DFT results

compound, space group, case, functional, average nearest-neighbor outward relaxation at the defect site [angstrom], displacement d_max of the most displaced host atom [angstrom]
WMoTe4, P-6m2, "neutral Mo vacancy, simulation box of 24 atoms", rev-vdW-DF2, -0.069, 0.086
SrAlSi, P-6m2, "neutral Sr vacancy, simulation box of 24 atoms", r2SCAN meta-GGA, 0.016, 0.058
WMoSe3Te, P3m1, "neutral W vacancy, simulation box of 24 atoms", PBE+D3(BJ), -0.036, 0.230
Sn2SSe, Pmn21, "neutral Se vacancy, 32-atom cell", rVV10, -0.386, 0.494
In6As5Sb, P3m1, "neutral Sb-on-In antisite (site 6 of 6), 36-atom cell", DFT (PBEsol), 0.119, 0.127
GeBiSb3Te7, P3m1, "neutral antisite Sb on the Te sublattice (site 7 of 7), simulation box of 36 atoms", rev-vdW-DF2, -0.115, 0.119
RbLuO2, R-3m, "neutral O vacancy, 28-atom cell", r2SCAN meta-GGA, 0.051, 0.065
In2GaSb3, P3m1, "neutral antisite Sb on the In sublattice (site 1 of 2), simulation box of 24 atoms", DFT (PBEsol), 0.125, 0.188
SnGe3TeSe3, Pm, "neutral Se vacancy (next to 3 Ge), 32-atom cell", rVV10, -0.420, 0.642
NaCl-type protactinium nitride, -, "neutral N vacancy, simulation box of 32 atoms", r2SCAN meta-GGA, 0.010, 0.010
rhodium ditelluride (RhTe2), Pa-3, "neutral antisite Rh on the Te sublattice, simulation box of 24 atoms", r2SCAN meta-GGA, -0.067, 0.350
NaBiSSe, R3m, "neutral antisite Bi on the Se sublattice, simulation box of 28 atoms", DFT (PBEsol), 0.121, 0.279
La2SSe2, P-6m2, "neutral Se vacancy, simulation box of 35 atoms", DFT (PBE), 0.218, 1.247
Na3Cl2I, P-3m1, "neutral Cl vacancy, simulation box of 24 atoms", DFT (PBE), 0.031, 0.033
2H-WS2, P63/mmc, "neutral W vacancy, 24-atom cell", rev-vdW-DF2, 0.006, 0.079
In2PSb, P3m1, "neutral In vacancy (next to 1 P and 3 Sb), 36-atom cell", DFT (PBEsol), -0.517, 0.599